Computed values

| compound | symmetry | system | method | calculated maximum gap around the Fermi energy [eV] | calculated energy separation between the highest filled and lowest empty states [eV] |
|---|---|---|---|---|---|
| ordered In0.5Ga0.5S | P-6m2 | neutral Ga vacancy defect (Vac(Ga)), 32-atom cell | DFT (LDA) | 0.572 | 0.000 |